DFT results

Compound & Symmetry & System & Theory & Result \\
\hline
AuGaAl & P4mm & (110) surface, 12.9 Å film & DFT (r2SCAN) & DOS within ~0.2 eV of EF 0.308 states/eV per atom \\
In2GaAlO6 & R3 & neutral H interstitial, 40-atom cell, from the pure elements & DFT (PBEsol) & formation energy E_f 1.2 eV \\